Simulation summary

rock-salt cesium fluoride / r²SCAN / theoretical smallest direct gap: 6.203 eV